Simulation summary

Crystal  Symmetry  Theory  Net magnetic moment [μB/atom]
Ca1 O4 Tl2  Fd-3m  r2SCAN+rVV10  0.00
Gd2 Hg1 Na2 O5  P2_1/m  DFT-r2SCAN  0.00
osmium disilicide  C2/m  DFT-r2SCAN  0.00
manganese metagermanate  R3c  r2SCAN+U  0.00
K4PdSe4S  Pmm2  r2SCAN+rVV10  0.00
TlAuO  I-4m2  r2SCAN+rVV10  0.00
cobalt oxide hydroxide  Cm  r2SCAN+U  0.00
Ba1 H6 Pt1 Sr1  Pcca  DFT-r2SCAN  0.00